First-principles data

## Y₃B₂ (No. 187)
r2SCAN results
remark: the magnetic order is undecided
max. atomic moment: 0.30 μ_B
saturation magnetic polarisation J_s: 0.08 T
spin polarization ratio at the Fermi energy (absolute value): 18 %
ferromagnetic stabilization energy relative to the lowest competing magnetic order: 0.0 meV per magnetic atom

## Fe₂MoAl (No. 225), (3 3 1) slab
r2SCAN results
work function Φ: 4.43 eV